Simulation summary

## the aqueous cleavage of the Si-N bond of Si(OH)3-NHSi(OH)3 (a cluster model of silicon nitride) by H2PO4⁻, 3 further explicit waters, etchant at 1 mol/L, associative path
ωB97M-V/SMD//B3LYP-D4 results
remark: this method missed its lab check; ωB97M-V's Si-N barriers are far below those from measured etch rates
gas-phase electronic contribution to the activation free energy at 25 °C: 83.6 kJ/mol
contribution of implicit solvation to the free energy of activation at 25 °C: -38.6 kJ/mol
ZPE correction to the activation free energy at 25 °C: 8.1 kJ/mol
thermal enthalpy term in the activation free energy at 25 °C: -5.6 kJ/mol
-TΔS term in the Gibbs free energy barrier at 25 °C: 12.1 kJ/mol